DFT results

PBE run on (11-20) BaHgO₂ surface (space group R-3m), 4.2 Å slab finished: conduction band minimum below the vacuum level = 1.9 eV
LDA run on (100) Sr₂HfSnO₆ surface (space group I4/m), 8.5 Å slab finished: conduction band minimum below the vacuum level = 3.7 eV
AM05 run on (010) HfSnS₄ surface (space group Pc), 6.3 Å slab finished: conduction band minimum below the vacuum level = 5.3 eV
LDA run on Janus PtSSe (space group P3m1), freestanding sheet, 1 ML (remark: doubtful) finished: conduction band minimum below the vacuum level = 5.1 eV
r2SCAN run on (010) SnGeO₄ surface (space group Cmmm), 16.4 Å slab finished: conduction band minimum below the vacuum level = 6.3 eV
HSE06@PBE run on (11-20) ZnSiN₂ surface (space group P3m1), 9.1 Å slab finished: conduction band minimum below the vacuum level = 3.6 eV
PBE+D3(BJ) run on HfS₃ (space group P2₁/m), freestanding sheet, 3-layer finished: conduction band minimum below the vacuum level = 4.8 eV
r2SCAN run on Bi2O2Te (space group I4/mmm), (101) surface, 7.6 Å film finished: conduction band minimum below the vacuum level = 3.2 eV
PBE+D4 run on P₂Se₃ (space group P2₁/c), freestanding sheet, 2-layer finished: conduction band minimum below the vacuum level = 3.7 eV
LDA run on HfSSe (space group P3m1), sheet, 3 layers (remark: doubtful) finished: conduction band minimum below the vacuum level = 5.6 eV
LDA run on (010) Sr2PbO4-type Cd₂SnO₄ surface, 14.9 Å slab finished: conduction band minimum below the vacuum level = 5.8 eV
PBE+D3(BJ) run on (100) Ga₃AsSb₂ surface (space group I-4m2), 8.4 Å slab finished: conduction band minimum below the vacuum level = 4.0 eV
PBE run on (11-20) Ga₂Al₃P₂As₃ surface (space group R3m), 5.9 Å slab finished: conduction band minimum below the vacuum level = 5.1 eV
PBEsol run on (100) t-HfO₂ surface, 10.8 Å slab finished: conduction band minimum below the vacuum level = 2.1 eV; vs experiment: HfO2 (phase not stated): electron affinity = 2.5 eV
PBE+D3(BJ) run on (110) zinc blende GaAs surface (space group F-43m), 18.4 Å slab finished: conduction band minimum below the vacuum level = 4.0 eV; vs experiment: electron affinity = 4.07 eV (single crystal, (110) face, photoelectric threshold minus gap)
HSE06 run on WS₂, neutral antisite sulfur on the tungsten sublattice (S_W) in a sheet, 36 atoms/cell finished: conduction band minimum below the vacuum level = 4.7 eV
PBE0@PBE run on InGaO3 (space group R-3), (0001) surface, 4.8 Å film finished: conduction band minimum below the vacuum level = 3.5 eV
PBEsol run on (010) Li₂Ga₂Se₃S surface (space group Cm), 9.8 Å slab finished: conduction band minimum below the vacuum level = 4.4 eV
PBE run on (100) In₅P₃As₂ surface (space group I-4m2), 6.4 Å slab finished: conduction band minimum below the vacuum level = 4.4 eV
rev-vdW-DF2 run on (010) YCN surface (space group C2/m), 9.3 Å slab finished: conduction band minimum below the vacuum level = 2.8 eV
PBE+D3(BJ) run on AgInTe2 (space group R3m), (11-20) surface, 4.6 Å film finished: conduction band minimum below the vacuum level = 3.7 eV
r2SCAN+D3(BJ) run on LiAuI4 (space group P21/c), sheet, 2 layers finished: conduction band minimum below the vacuum level = 5.5 eV
PBE+D3(BJ) run on GaAl4P5 (space group R3m), (11-20) surface, 7.8 Å film finished: conduction band minimum below the vacuum level = 4.4 eV
PBEsol run on (11-20) wurtzite InSb surface, 6.9 Å slab finished: conduction band minimum below the vacuum level = 4.3 eV; vs experiment: InSb (cubic, F-43m): electron affinity = 4.59 eV